| crystal | symmetry | theory | theoretical band gap Eg [eV] | expt. |
|---|---|---|---|---|
| K3 Na1 Se8 Sn3 | P4/nbm, no. 125 | r²SCAN+rVV10 | 1.84 | K3 Na1 Se8 Sn3 (tetragonal): band gap 2.2 eV |
| O1 Tl2 | R-3m, no. 166 | HSE06+D3 | 0.91 | - |